Simulation summary

Sc-doped polar orthorhombic ZrO2 (Pca2₁) with Sc on 12.5% of cation sites and charge-compensating vacancies on 3.12% of O sites ((001) film, equibiaxial strain +2%, one SQS realization, cell contents Zr28Sc4O62) was studied in r2SCAN+rVV10 (remark: the polar phase is strongly distorted), where its mean Born effective charge on Sc atoms equals 3.95 e, its mean Born effective charge on Zr atoms equals 5.31 e and its mean Born effective charge on O atoms equals -2.65 e.

Within r2SCAN+rVV10, P21/c ZrO2 with 12.5% of the cations replaced by Sc and 6.25% by W (fully relaxed Zr26Sc4W2O64 supercell, one special quasi-random structure) is found to have a mean Born effective charge on Sc atoms of 4.03 e, a mean Born effective charge on Zr atoms of 5.33 e, a mean Born effective charge on W atoms of 6.76 e and a mean Born effective charge on O atoms of -2.63 e.